Computed values

Within DFT-LDA, AlZr3O (Cmcm, #63) is found to have a density of states within about 0.4 eV of the Fermi level of 0.643 states/eV per atom.

Within HSE12, P substituting for N in Sc2TiSnN (P4/mmm) (1 in 6) is found to have a density of states within about 0.4 eV of the Fermi level of 0.520 states/eV per atom.